With hybrid DFT (HSE06), we obtain for HfZrIr2Co2Pb2 (P-4m2) (remark: doubtful: it relaxed to a cell whose proportions differ from the given one's by over 8%) a magnetic moment of 0.5 μB/atom.